Computed values

gas-phase dissociative ionization e⁻ + SiBr(NMe2) → Si(NMe2)⁺ + Br + 2 e⁻ by CCSD(T)//ωB97X-D3(BJ) (remark: not checked against measurements) -> thermodynamic threshold energy at 0 K 10.16 eV
gas-phase electron-impact dissociative ionization WBr4 + e⁻ → Br⁺ + WBr3 + 2e⁻ by B2GP-PLYP-D3(BJ)//ωB97X-D3(BJ) (remark: not checked against measurements) -> thermodynamic threshold energy at 0 K 15.14 eV
the gas-phase dissociative ionization e⁻ + CaCl2 → CaCl⁺ + Cl + 2 e⁻ by ωB97M-V//ωB97X-D3(BJ) (remark: not checked against measurements) -> thermodynamic threshold energy at 0 K 10.91 eV
the gas-phase ion-pair formation e⁻ + ZnEt(iBu) → ZnEt⁻ + iBu⁺ (rearranged) + e⁻ by B2GP-PLYP-D3(BJ)//ωB97X-D3(BJ) (remark: not checked against measurements) -> thermodynamic threshold energy at 0 K 8.62 eV